Computed values

Crystal & Symmetry & Method & Remark & Mixing energy relative to CaNbIr$_2$Al and CaNbIr$_2$Zn in the I$\bar{4}$m2 structure [meV atom⁻¹] \\
\hline
Ca$_3$Nb$_3$Ir$_6$Al$_2$Zn & F222, orthorhombic & hybrid DFT (HSE06) & doubtful: it includes the strain energy of another functional's geometry & -6.599 \\